Calculated properties

Calculations on a hafnium–oxygen divacancy in HfO2 in #29 (charge -3, spin 1/2, on the O site with 3 Hf at a mean 2.10 Å, about C1 symmetry, nucleus: O with 2 Hf at 1.93 to 1.99 Å, 3.16 Å from the atom with the most spin) with DFT-HSE06 (remark: the electron may be partly the host's own) yield a net p spin on the atom (in its PAW sphere) of 0.007 electrons.